First-principles data

When a surface Ir atom (bonded to 9 Ir, and to Al of the adsorbate; 1.2 Å below the adsorbate-free surface's top heavy atom) beside reacted AlMe2(OiPr) (split into C4H10AlO (on Ir and O) and CH3 (on O)) on p(2×2)-O/Ir(111) (0.25 ML, fcc hollow) (adsorbed at a surface density of 0.98 × 10¹⁴ per cm²) is calculated with PBEsol ΔSCF on r²SCAN+rVV10 geometries (remark: its lab check passed, but had no case like this; other products may be lower), the Ir 4f7/2 core-level binding energy (CLBE, Fermi-level reference, aligned to one measured peak) is 60.12 eV and the Ir 4f7/2 BE shift from the substrate signal is -0.69 eV.